Computed values

crystal, symmetry, system, functional, remark, formation enthalpy [eV per atom]
HfTa2Nb2C5, R-3m, -, GGA-PBEsol, doubtful: it includes the strain energy of another functional's geometry, -0.74
GeZrN2, P-6m2, -, GGA-PBE, -, -0.38
GaFeHo, Pnma, -, GGA-PBE, -, -0.32
VTaO5, Pmn21, -, GGA-PBE, doubtful: it includes the strain energy of another functional's geometry, -2.59
PtCoRu2Si8, P4mm, -, GGA-PBE, -, -0.36
GaInNSb, R3m, -, GGA-PBE, doubtful: it includes the strain energy of another functional's geometry, 0.17
Zr3HfC4, Pm-3m, -, PW91, -, -0.98
RuMn2Co3O8, C2/m, -, PBE+U, -, -1.59
TaSnSe4, -, sheet, r²SCAN, doubtful: it includes the strain energy of another functional's geometry, -0.63
SnGe2Se3, Cm, -, GGA-PBEsol, -, -0.34
NbFeSb, F-43m, -, GGA-PBEsol, -, -0.42
CaSi6, Cmcm, -, PBE+D3, -, -0.08
ZrHfGe2O8, Amm2, -, MACE-MPA-0 (machine-learned potential), -, -2.47
Mn3ZnN, Pm-3m, -, GGA-PBEsol, -, -0.31
Al2CuMn, P4/mmm, -, r²SCAN, doubtful: it includes the strain energy of another functional's geometry, -0.28
YGa2N3, P-3m1, -, r2SCAN+rVV10, -, -0.72